DFT results

| Crystal | Case | Theory | Remark | Quadrupole coupling C_Q of ¹⁷O [MHz] |
|---|---|---|---|---|
| amorphous form of Ga₂O₃ | O atom (bonded to 3 Ga; 3.37 Å from the defect) at interstitial H (charge -1; as a hydroxyl; nearest metals Ga at 2.5 Å, Ga at 2.6 Å, Ga at 2.9 Å, Ga at 3.2 Å and Ga at 3.2 Å) | HSE06 on r2SCAN geometries | such values missed their lab check; a learned potential made the glass; it may ionize in a larger cell; metals trap two of the electrons | 5.86 |